Crystal  Case  Functional  Remark  Result
the 180° domain wall on (31-40) in wurtzite CuI  an IDB* with a kink every 3½ cells, whose step moves those kinks  DFT-PBEsol  not checked against measurements; a lower form on the path isn't counted  wall energy 14.9 mJ/m²; energy barrier for domain-wall motion by one step, per unit area 41.3 mJ/m²
180° domain wall on (100) in polar orthorhombic (Pca21) Hf0.5Zr0.5O2  with the tetragonal pattern kept and the polar layers shifted by half a cell, cations ordered in planes that alternate along c, at -1% biaxial strain across the polar axis  HSE06 on r²SCAN+rVV10 geometries  not checked against measurements  wall energy 416.7 mJ/m²; barrier for the whole wall to move one step, with oxygen staying in its cation tetrahedron 4.8 mJ/m²
180° domain wall parallel to (10-10) in GaN (wurtzite, P6_3mc)  IDB* polarity boundary, zigzag orientation  LDA on r²SCAN+rVV10 geometries  not checked against measurements  wall energy 348.8 mJ/m²; energy barrier for domain-wall motion by one step, per unit area 566.7 mJ/m²
the 180° domain wall on (010) in polar orthorhombic (Pca21) HfO2  with the tetragonal pattern reversed and the polar layers in register, which is locally Pbca, at +2% biaxial strain across the polar axis  DFT-r2SCAN  not checked against measurements  wall energy 27.7 mJ/m²; barrier for the whole wall to move one step, with oxygen staying in its cation tetrahedron 663.7 mJ/m²; polarisation change across the wall, with oxygen remaining in its cation tetrahedron 87.5 μC cm⁻²
180° domain wall parallel to (31-40) in AlN (wurtzite, P6_3mc)  at +4% biaxial strain transverse to the polar axis, IDB* domain wall, kink-to-kink distance 3½ cells, step carried by the kinks already present  r²SCAN+rVV10  not checked against measurements  wall energy 230.7 mJ/m²; energy barrier for domain-wall motion by one step, per unit area 94.4 mJ/m²; activationless field for motion of the whole domain wall at 0 K 20 MV/cm; polarization jump across the domain wall 232.2 μC cm⁻²
the 180° domain wall on (100) in polar orthorhombic (Pca21) ZrO2  with the tetragonal pattern reversed and the polar layers in register, at -1% biaxial strain across the polar axis  DFT-r2SCAN  not checked against measurements  wall energy 211.2 mJ/m²; coherent wall-motion barrier per step with O passing through the cation plane 27.3 mJ/m²; polarization step across the DW, with oxygen crossing the cation plane 133.3 μC cm⁻²
180° domain wall parallel to (21-30) in ZnSe (wurtzite, P6_3mc)  at -3% biaxial strain transverse to the polar axis, IDB* domain wall, kink-to-kink distance 2½ cells, step carried by the kinks already present  LDA on r²SCAN+rVV10 geometries  not checked against measurements  wall energy 222.2 mJ/m²; energy barrier for domain-wall motion by one step, per unit area 110.0 mJ/m²
180° domain wall on (010) in polar orthorhombic (Pca21) Hf0.964Y0.018Nb0.018O2  tetragonal component switched, polar layers matched across the boundary, locally orthorhombic Pbca, one sample of random alloy disorder on 168 sites  PBEsol on r²SCAN+rVV10 geometries  not checked against measurements  wall energy -24 mJ/m²
180° domain wall parallel to (11-20) in Ga0.933Sc0.067N (wurtzite, P6_3mc)  armchair 180° wall, one random site decoration, 240 sites  r²SCAN+rVV10  not checked against measurements  wall energy 362 mJ/m²; mean areal energy barrier for flat-wall motion over one step 299 mJ/m²
180° domain wall parallel to (21-30) in ZnO (wurtzite, P6_3mc)  at -2% biaxial strain transverse to the polar axis, IDB* domain wall, kink-to-kink distance 2½ cells, step carried by the kinks already present  r²SCAN+rVV10  not checked against measurements  wall energy 239.5 mJ/m²; energy barrier for domain-wall motion by one step, per unit area 117.3 mJ/m²; activationless field for motion of the whole domain wall at 0 K 21 MV/cm; polarization jump across the domain wall 188.6 μC cm⁻²
180° domain wall parallel to (10-10) in MgTe (wurtzite, P6_3mc)  IDB* polarity boundary, zigzag orientation  LDA on r²SCAN+rVV10 geometries  not checked against measurements  wall energy 71.1 mJ/m²; energy barrier for domain-wall motion by one step, per unit area 158.4 mJ/m²
180° domain wall parallel to (10-10) in ZnS (wurtzite, P6_3mc)  zigzag 180° wall with IDB* atomic structure, -4% biaxial strain ⊥ P_s  HSE06 on r²SCAN+rVV10 geometries  not checked against measurements  wall energy 182.5 mJ/m²; energy barrier for domain-wall motion by one step, per unit area 322.5 mJ/m²
180° domain wall parallel to (31-40) in InN (wurtzite, P6_3mc)  at +4% biaxial strain transverse to the polar axis, IDB* domain wall, kink-to-kink distance 3½ cells, step carried by the kinks already present  LDA on r²SCAN+rVV10 geometries  not checked against measurements; one structure has almost no gap  wall energy 191 mJ/m²; energy barrier for domain-wall motion by one step, per unit area 62.0 mJ/m²
180° domain wall on (100) in polar orthorhombic (Pca21) Zr0.75Hf0.25O2  with the tetragonal pattern kept and the polar layers shifted by half a cell, cations ordered with one Hf in each 12-atom cell  DFT-PBEsol  not checked against measurements; the cell's two walls may interact  wall energy 383.2 mJ/m²; barrier for the whole wall to move one step, with oxygen staying in its cation tetrahedron 12.9 mJ/m²
180° domain wall parallel to (21-30) in Zn0.500Mg0.500O (wurtzite, P6_3mc)  IDB* structure, kink-kink separation 2.5 cells, kink-mediated wall motion using the existing kinks, one random occupation of 216 sites  PBEsol on r²SCAN+rVV10 geometries  not checked against measurements  wall energy 167 mJ/m²
the 180° domain wall on (11-20) in R3c LiTaO3  the Y wall  DFT-PBEsol  not checked against measurements  wall energy 68.8 mJ/m²; energy barrier for domain-wall motion by one step, per unit area 21.6 mJ/m²; polarization jump across the domain wall 117.2 μC cm⁻²